Calculated properties

According to transition-state theory on HSE06-D3(BJ)//r2SCAN+rVV10 with a CCSD(T) cluster correction, the etch step (*Si)SiCl3 + Cl(g) → *Si• + SiCl4(g) (Cl• breaking the last Si-Si back bond; once the site has reacted with 2 Cl2) on Si(100)-(2×1):Cl with one Cl on each dimer atom (1.18 nm² surface cell) (remark: this method missed its lab check on barriers; includes the strain of a crowded layer; semilocal DFT tends to lower or remove radicals' barriers; without the halogen atom's spin-orbit coupling) has a log10 of the rate of crossing the barrier in s⁻¹ (from the gas at 1 Torr, per free site, 25 °C) of -4.0, a log10 of the rate of crossing the barrier in s⁻¹ (from the gas at 1 Torr, per free site, 250 °C) of -0.4 and a log10 of the rate of crossing the barrier in s⁻¹ (from the gas at 1 Torr, per free site, 600 °C) of 1.5.